First-principles data

gas-phase reaction AlMeCl2(NCMe) → AlMeCl2 + MeCN, NCMe: acetonitrile by a collision-limit estimate on r2SCAN-D4//PBE0-D3(BJ) (remark: not checked against measurements) -> upper-bound log10 k(p→∞) at 200 °C, with k in s⁻¹ 5.7, upper-bound log10 k(p→∞) at 300 °C, with k in s⁻¹ 7.7, upper-bound log10 k(p→∞) at 400 °C, with k in s⁻¹ 9.1
gas-phase reaction Pt(PMe3)2 → Pt(PMe3) + PMe3 by a collision-limit estimate on PBE0-D3(BJ) (remark: not checked against measurements) -> upper-bound log10 k(p→∞) at 200 °C, with k in s⁻¹ -5.9, upper-bound log10 k(p→∞) at 300 °C, with k in s⁻¹ -1.6, upper-bound log10 k(p→∞) at 400 °C, with k in s⁻¹ 1.4
the gas-phase reaction AlBr3(OMe2) → AlBr3 + Me2O by a collision-limit estimate on PBE0-D3(BJ) (remark: not checked against measurements) -> upper-bound log10 k(p→∞) at 200 °C, with k in s⁻¹ 4.2, upper-bound log10 k(p→∞) at 300 °C, with k in s⁻¹ 6.6, upper-bound log10 k(p→∞) at 400 °C, with k in s⁻¹ 8.3
gas-phase reaction BiEt2 → BiEt + Et by a collision-limit estimate on ωB97M(2)//PBE0-D3(BJ) (remark: not checked against measurements) -> upper-bound log10 k(p→∞) at 200 °C, with k in s⁻¹ 1.9, upper-bound log10 k(p→∞) at 300 °C, with k in s⁻¹ 5.0, upper-bound log10 k(p→∞) at 400 °C, with k in s⁻¹ 7.1
gas-phase reaction BH3(py) → BH3 + pyridine, py: pyridine by a collision-limit estimate on r2SCAN-D4//PBE0-D3(BJ) (remark: not checked against measurements) -> upper-bound log10 k(p→∞) at 200 °C, with k in s⁻¹ 0.8, upper-bound log10 k(p→∞) at 300 °C, with k in s⁻¹ 3.7, upper-bound log10 k(p→∞) at 400 °C, with k in s⁻¹ 5.7
gas-phase reaction SnH3Et → SnH2Et + H by a collision-limit estimate on PBE0-D3(BJ) (remark: not checked against measurements) -> upper-bound log10 k(p→∞) at 200 °C, with k in s⁻¹ -17.0, upper-bound log10 k(p→∞) at 300 °C, with k in s⁻¹ -11.1, upper-bound log10 k(p→∞) at 400 °C, with k in s⁻¹ -6.9
gas-phase reaction Si(CF3)(NMe2)3 → Si(NMe2)3 + CF3 by a collision-limit estimate on CCSD(T)//PBE0-D3(BJ) (remark: not checked against measurements) -> upper-bound log10 k(p→∞) at 200 °C, with k in s⁻¹ -23.5, upper-bound log10 k(p→∞) at 300 °C, with k in s⁻¹ -16.0, upper-bound log10 k(p→∞) at 400 °C, with k in s⁻¹ -10.7
gas-phase reaction Cr(CO)5(PF3) → Cr(CO)4(PF3) + CO by a collision-limit estimate on CCSD(T)//PBE0-D3(BJ) (remark: not checked against measurements) -> upper-bound log10 k(p→∞) at 200 °C, with k in s⁻¹ -2.3, upper-bound log10 k(p→∞) at 300 °C, with k in s⁻¹ 1.2, upper-bound log10 k(p→∞) at 400 °C, with k in s⁻¹ 3.7
the gas-phase reaction LaPhCl2 → LaCl2 + Ph by a collision-limit estimate on ωB97M-V//PBE0-D3(BJ) (remark: not checked against measurements) -> upper-bound log10 k(p→∞) at 200 °C, with k in s⁻¹ -19.1, upper-bound log10 k(p→∞) at 300 °C, with k in s⁻¹ -12.5, upper-bound log10 k(p→∞) at 400 °C, with k in s⁻¹ -7.8
gas-phase reaction SnH3(NEt2) → SnH3 + NEt2 by a collision-limit estimate on ωB97M-V//PBE0-D3(BJ) (remark: not checked against measurements) -> upper-bound log10 k(p→∞) at 200 °C, with k in s⁻¹ -8.5, upper-bound log10 k(p→∞) at 300 °C, with k in s⁻¹ -3.9, upper-bound log10 k(p→∞) at 400 °C, with k in s⁻¹ -0.6
gas-phase reaction Rh(iPr-amd)(C2H4)2 → Rh(iPr-amd)(C2H4) + C2H4, iPr-amd: N,N'-diisopropylacetamidinato by a collision-limit estimate on CCSD(T)//PBE0-D3(BJ) (remark: not checked against measurements) -> upper-bound log10 k(p→∞) at 200 °C, with k in s⁻¹ 2.0, upper-bound log10 k(p→∞) at 300 °C, with k in s⁻¹ 5.0, upper-bound log10 k(p→∞) at 400 °C, with k in s⁻¹ 7.0
gas-phase reaction TiF4(NHMe2) → TiF4 + HNMe2 by a collision-limit estimate on ωB97M(2)//PBE0-D3(BJ) (remark: not checked against measurements) -> upper-bound log10 k(p→∞) at 200 °C, with k in s⁻¹ 7.6, upper-bound log10 k(p→∞) at 300 °C, with k in s⁻¹ 9.5, upper-bound log10 k(p→∞) at 400 °C, with k in s⁻¹ 10.7
gas-phase reaction Si(OiPr)4 → Si(OiPr)3 + OiPr by a collision-limit estimate on ωB97M(2)//PBE0-D3(BJ) (remark: not checked against measurements) -> upper-bound log10 k(p→∞) at 200 °C, with k in s⁻¹ -37.8, upper-bound log10 k(p→∞) at 300 °C, with k in s⁻¹ -27.4, upper-bound log10 k(p→∞) at 400 °C, with k in s⁻¹ -20.1
gas-phase reaction Ru(C6H6)(cod) → Ru(cod) + C6H6, cod: 1,5-cyclooctadiene by a collision-limit estimate on PBE0-D3(BJ) (remark: not checked against measurements) -> upper-bound log10 k(p→∞) at 200 °C, with k in s⁻¹ -6.9, upper-bound log10 k(p→∞) at 300 °C, with k in s⁻¹ -2.4, upper-bound log10 k(p→∞) at 400 °C, with k in s⁻¹ 0.8
gas-phase reaction NbCl4(OtBu) → NbCl4 + OtBu by a collision-limit estimate on ωB97M(2)//PBE0-D3(BJ) (remark: not checked against measurements) -> upper-bound log10 k(p→∞) at 200 °C, with k in s⁻¹ -18.8, upper-bound log10 k(p→∞) at 300 °C, with k in s⁻¹ -12.2, upper-bound log10 k(p→∞) at 400 °C, with k in s⁻¹ -7.5
gas-phase reaction Ti(nBu)(NMe2)3 → Ti(NMe2)3 + nBu by a collision-limit estimate on r2SCAN-D4//PBE0-D3(BJ) (remark: not checked against measurements) -> upper-bound log10 k(p→∞) at 200 °C, with k in s⁻¹ -6.9, upper-bound log10 k(p→∞) at 300 °C, with k in s⁻¹ -2.1, upper-bound log10 k(p→∞) at 400 °C, with k in s⁻¹ 1.2
the gas-phase reaction AlCl2(SMe) → AlCl2 + SMe by a collision-limit estimate on PBE0-D3(BJ) (remark: not checked against measurements) -> upper-bound log10 k(p→∞) at 200 °C, with k in s⁻¹ -20.8, upper-bound log10 k(p→∞) at 300 °C, with k in s⁻¹ -13.9, upper-bound log10 k(p→∞) at 400 °C, with k in s⁻¹ -9.1
gas-phase reaction HfF4(OH2) → HfF4 + H2O by a collision-limit estimate on CCSD(T)//PBE0-D3(BJ) (remark: not checked against measurements) -> upper-bound log10 k(p→∞) at 200 °C, with k in s⁻¹ 8.2, upper-bound log10 k(p→∞) at 300 °C, with k in s⁻¹ 9.5, upper-bound log10 k(p→∞) at 400 °C, with k in s⁻¹ 10.4
gas-phase reaction [GaCl2(OtBu)]2 → 2 GaCl2(OtBu) by a collision-limit estimate on ωB97M-V//PBE0-D3(BJ) (remark: not checked against measurements) -> upper-bound log10 k(p→∞) at 200 °C, with k in s⁻¹ -6.6, upper-bound log10 k(p→∞) at 300 °C, with k in s⁻¹ -1.8, upper-bound log10 k(p→∞) at 400 °C, with k in s⁻¹ 1.6
gas-phase reaction Ru(PhEt)(chd) → Ru(PhEt) + chd, PhEt: ethylbenzene, chd: 1,3-cyclohexadiene by a collision-limit estimate on PBE0-D3(BJ) (remark: not checked against measurements) -> upper-bound log10 k(p→∞) at 200 °C, with k in s⁻¹ -17.5, upper-bound log10 k(p→∞) at 300 °C, with k in s⁻¹ -10.8, upper-bound log10 k(p→∞) at 400 °C, with k in s⁻¹ -6.1
gas-phase reaction CrO2(NH2)2 → CrO2(NH2) + NH2 by a collision-limit estimate on ωB97M(2)//PBE0-D3(BJ) (remark: not checked against measurements) -> upper-bound log10 k(p→∞) at 200 °C, with k in s⁻¹ -15.5, upper-bound log10 k(p→∞) at 300 °C, with k in s⁻¹ -9.7, upper-bound log10 k(p→∞) at 400 °C, with k in s⁻¹ -5.6
gas-phase reaction B(NH2)3 → B(NH2)2 + NH2 by a collision-limit estimate on PBE0-D3(BJ) (remark: not checked against measurements) -> upper-bound log10 k(p→∞) at 200 °C, with k in s⁻¹ -37.8, upper-bound log10 k(p→∞) at 300 °C, with k in s⁻¹ -28.1, upper-bound log10 k(p→∞) at 400 °C, with k in s⁻¹ -21.2
gas-phase reaction MoCl5(NMe2) → MoCl5 + NMe2 by a collision-limit estimate on PBE0-D3(BJ) (remark: not checked against measurements) -> upper-bound log10 k(p→∞) at 200 °C, with k in s⁻¹ 5.2, upper-bound log10 k(p→∞) at 300 °C, with k in s⁻¹ 7.7, upper-bound log10 k(p→∞) at 400 °C, with k in s⁻¹ 9.4
the gas-phase reaction SnMe3(NEtMe) → SnMe2(NEtMe) + Me by a collision-limit estimate on PBE0-D3(BJ) (remark: not checked against measurements) -> upper-bound log10 k(p→∞) at 200 °C, with k in s⁻¹ -10.8, upper-bound log10 k(p→∞) at 300 °C, with k in s⁻¹ -5.7, upper-bound log10 k(p→∞) at 400 °C, with k in s⁻¹ -2.1
gas-phase reaction SnMe3(NH2) → SnMe2(NH2) + Me by a collision-limit estimate on ωB97M-V//PBE0-D3(BJ) (remark: not checked against measurements) -> upper-bound log10 k(p→∞) at 200 °C, with k in s⁻¹ -13.2, upper-bound log10 k(p→∞) at 300 °C, with k in s⁻¹ -7.7, upper-bound log10 k(p→∞) at 400 °C, with k in s⁻¹ -3.9
gas-phase reaction ReO3Me → ReO2Me + O by a collision-limit estimate on CCSD(T)//PBE0-D3(BJ) (remark: not checked against measurements; a ground state's spin is unsure) -> upper-bound log10 k(p→∞) at 200 °C, with k in s⁻¹ -52.0, upper-bound log10 k(p→∞) at 300 °C, with k in s⁻¹ -39.8, upper-bound log10 k(p→∞) at 400 °C, with k in s⁻¹ -31.2
gas-phase reaction Te(iBu)Cl → TeCl + iBu by a collision-limit estimate on PBE0-D3(BJ) (remark: not checked against measurements; spin-orbit coupling is treated only roughly) -> upper-bound log10 k(p→∞) at 200 °C, with k in s⁻¹ -5.1, upper-bound log10 k(p→∞) at 300 °C, with k in s⁻¹ -0.9, upper-bound log10 k(p→∞) at 400 °C, with k in s⁻¹ 2.1
gas-phase reaction Mo(CO)5(PH3) → Mo(CO)4(PH3) + CO by a collision-limit estimate on CCSD(T)//PBE0-D3(BJ) (remark: not checked against measurements) -> upper-bound log10 k(p→∞) at 200 °C, with k in s⁻¹ -0.5, upper-bound log10 k(p→∞) at 300 °C, with k in s⁻¹ 2.6, upper-bound log10 k(p→∞) at 400 °C, with k in s⁻¹ 4.8
gas-phase reaction HfF(OH)3 → Hf(OH)3 + F by a collision-limit estimate on PBE0-D3(BJ) (remark: not checked against measurements) -> upper-bound log10 k(p→∞) at 200 °C, with k in s⁻¹ -54.8, upper-bound log10 k(p→∞) at 300 °C, with k in s⁻¹ -42.4, upper-bound log10 k(p→∞) at 400 °C, with k in s⁻¹ -33.7
gas-phase reaction Ga(iPrCp)3 → Ga(iPrCp)2 + iPrCp by a collision-limit estimate on ωB97M(2)//PBE0-D3(BJ) (remark: not checked against measurements; a species has a lower, rearranged form) -> upper-bound log10 k(p→∞) at 200 °C, with k in s⁻¹ -7.0, upper-bound log10 k(p→∞) at 300 °C, with k in s⁻¹ -1.8, upper-bound log10 k(p→∞) at 400 °C, with k in s⁻¹ 1.8
gas-phase reaction AuMe3(PMe3) → AuMe3 + PMe3 by a collision-limit estimate on PBE0-D3(BJ) (remark: not checked against measurements) -> upper-bound log10 k(p→∞) at 200 °C, with k in s⁻¹ -1.0, upper-bound log10 k(p→∞) at 300 °C, with k in s⁻¹ 2.5, upper-bound log10 k(p→∞) at 400 °C, with k in s⁻¹ 4.9
the gas-phase reaction [GaH2I]2 → 2 GaH2I by a collision-limit estimate on ωB97M(2)//PBE0-D3(BJ) (remark: not checked against measurements) -> upper-bound log10 k(p→∞) at 200 °C, with k in s⁻¹ 7.7, upper-bound log10 k(p→∞) at 300 °C, with k in s⁻¹ 9.5, upper-bound log10 k(p→∞) at 400 °C, with k in s⁻¹ 10.7